At the PBE-1/2 on Cl 3p and O 2p level, LuOCl (R$\bar{3}$m) (shells: Cl 3p O 2p) shows an excess of the least direct gap over the band gap in PBE-1/2 on Cl 3p and O 2p of 0.08 eV.